First-principles data

* BaSi2-type BaGe$_2$, temperature: 900, doping: 20: a constant relaxation time in r²SCAN thermopower at 900 K for electron doping of 10²⁰ cm⁻³ within the constant scattering time approximation -332 μV K⁻¹, constant-relaxation-time thermoelectric power for 10²⁰ holes/cm³ at 900 K 269 μV K⁻¹